Simulation summary

crystal; case; theory; remark; optical effective mass along a of the undoped host in the rigid-band approximation at the same electron concentration [m0]; b-axis optical mass m*_opt (undoped host, rigid bands, same electron concentration) [m0]; electron optical mass parallel to c for the rigid-band host at equal carrier concentration [m0]
MgZnO2 (Pmc21) with 6.25% of the Mg sites occupied by Zr (1.3×10²¹ cm⁻³); ordered alloy, periodic dopants in charge state q = 0, undoped lattice parameters from r2SCAN, w/o SOC; HSE06 on r2SCAN geometries; this method missed its lab check; 0.567; 0.584; 0.574
MgZnO2 (Pmc21) with Si on 6.25% of the Mg sites (1.3×10²¹ cm⁻³); ordered alloy, periodic array of neutral dopants, at the undoped r2SCAN lattice, no spin-orbit coupling; LAK on r2SCAN geometries; the same calculation in HSE06 missed its lab check; 0.587; 0.606; 0.596